Hf2ZrN2 (C2/m); rev-vdW-DF2; atomic volume 14 Å³/atom
tetragonal WNi3Zn2 intermetallic (P4/mmm); HSE06 hybrid DFT; atomic volume 12 Å³/atom
trigonal TiPbS2Se2 (P3m1); rVV10; atomic volume 24 Å³/atom
tetragonal NiIn2 intermetallic (P4/mmm); BEEF-vdW; atomic volume 21 Å³/atom